Simulation summary

Task: estimate the r2SCAN+rVV10 result for Sn substituting for Al (next to 8 Al and 6 Cr) in CrAl2 [Cmcm] (1 in 32) (remark: doubtful: it includes the strain energy of another functional's geometry).
Answer: substitution energy 1.24 eV

Task: estimate the DFT (r2SCAN) result for an iridium substitutional on niobium in A15 triniobium aluminide (sublattice concentration 1/24).
Answer: substitution energy -1.59 eV

Q: What does DFT (PBEsol) give for a germanium substitutional on indium (site 1 of 4) in In4Ga3Sb7 [Cm, #8] (sublattice concentration 1/12) (remark: doubtful)?
A: The substitution energy is 0.58 eV.

Q: What does OFR2 give for In substituting for Cd in Cu2CdO4 [I41/a] (1 in 4) (remark: doubtful: it includes the strain energy of another functional's geometry)?
A: The substitution energy is -1.60 eV.

Q: What does hybrid DFT (HSE06) give for In substituting for Pd in Ti6PdAu [Pm-3] (1 in 4) (remark: doubtful: it includes the strain energy of another functional's geometry)?
A: The substitution energy is 0.56 eV.

Task: estimate the DFT (r2SCAN) result for Ir substituting for Mn in τ-MnAl [P4/mmm] (1 in 16).
Answer: substitution energy -1.17 eV

Q: What does AM05 give for a copper substitutional on silver in CaAg2O4 [I4_1/a, #88] (sublattice concentration 1/8) (remark: doubtful: it includes the strain energy of another functional's geometry)?
A: The substitution energy is -0.96 eV.

Q: What does DFT (r2SCAN) give for a manganese substitutional on aluminum in Heusler TaCo2Al (sublattice concentration 1/8)?
A: The substitution energy is 0.83 eV.

Task: estimate the DFT (r2SCAN) result for a tantalum substitutional on tungsten in ZnWN2 [P6_3mc, #186] (sublattice concentration 1/8).
Answer: substitution energy -1.09 eV

Q: What does DFT (PBEsol) give for an yttrium substitutional on antimony (6-fold site) in Sb4Te3 [R-3m, #166] (sublattice concentration 1/16)?
A: The substitution energy is -2.81 eV.

Task: estimate the DFT (r2SCAN) result for a platinum substitutional on cobalt in VCo3 [Pm-3m, #221] (sublattice concentration 1/24).
Answer: substitution energy -0.55 eV

Q: What does GAM give for a vanadium substitutional on niobium in Sr3Nb2O7 [I4/mmm, #139] (sublattice concentration 1/4)?
A: The substitution energy is -0.65 eV.